Calculated properties

## clean (0001)-oriented α-Al2O3 surface, Ti atom (bonded to 4 Br, and to 3 O of the surface) of intact adsorbed TiBr4, at a coverage of 0.73/nm²
r2SCAN+rVV10 results
remark: partly dissociated, with a bond stretched by over 18%
shortest Ti–Br bond length: 2.46 angstrom
longest Ti–Br bond: 2.82 angstrom
length of the shortest bond from titanium to surface oxygen: 1.97 angstrom
maximum bond length r_max(Ti–O_surf): 2.19 angstrom
z − z(top heavy atom of the adsorbate-free surface): 1.4 angstrom